Computed values

Q: What does DFT (PBEsol) give for the magnesium tin zinc oxide MgSn₂ZnO₄ [P4/mmm, No. 123] (remark: doubtful: the cell and its end members may not have kept one structure)?
A: The energy of mixing from Mg3ZnO4 and Sn3ZnO4 in the Pm-3m structure is 157.3 meV/atom.